Calculated properties

Formula; Space group; Theory; V/N [Å^3/atom]
CsTbW2O8; C2/c; r2SCAN; 13.8
SrFeSbO5; Pbam; r2SCAN; 13.2